Calculations on ordered Sc$_{0.8}$Ga$_{0.2}$N (I4/m) with PBEsol yield a harmonic average of the effective mass of holes over crystal directions of 0.391 mₑ.
With GFN1-xTB (tight binding), we obtain for 4H-silicon (+3% (11-20) biaxial strain) a harmonic average of the effective mass of holes over crystal directions of 0.402 mₑ, an E(ε) − E(0) of 19.71 meV per atom and a mean in-plane normal stress in the tension-positive convention of 4.511 GPa. In experiments on unstrained Si (Fd-3m), the hole mass is 0.49 m_e (300 K).
Calculations on ordered Na$_{0.5}$Li$_{0.5}$PSe$_2$ (Cm) (lattice parameters set to NaLiAs$_2$Se$_4$ values) with mBJ yield a harmonic average of the effective mass of holes over crystal directions of 0.141 mₑ.
With PBE, we obtain for NaAl$_2$NbO$_6$ (P4mm) (remark: doubtful: the gap is so narrow that the bands may be inverted) a harmonic average of the effective mass of holes over crystal directions of 1.476 mₑ.